With ωB97M-V/C-PCM//B3LYP-D4, we obtain for the reaction Si(OH)F2-OSiH3 + CH3COOH (aq, Si-O cleavage, SiO2 cluster model) (3 added explicit waters, c(etchant) = 1 mol/L, along the associative path) (remark: this method missed its lab check; the change with temperature is unreliable) a log10 of the Eyring rate per bond in s⁻¹ (80 °C, 1 mol/L of etchant) of 0.2.
Calculations on the aqueous cleavage of the Si-O bond of Si(OSi(OH)3)2(OH)-OSi(OH)3 (a cluster model of SiO2) by F⁻ (3 added explicit waters, c(etchant) = 1 mol/L, along the associative path) with LC-ωPBE-D3(BJ)/SMD//B3LYP-D4 (remark: this method missed its lab check; the change with temperature is unreliable) yield a log10 of the Eyring rate per bond in s⁻¹ (80 °C, 1 mol/L of etchant) of 1.2.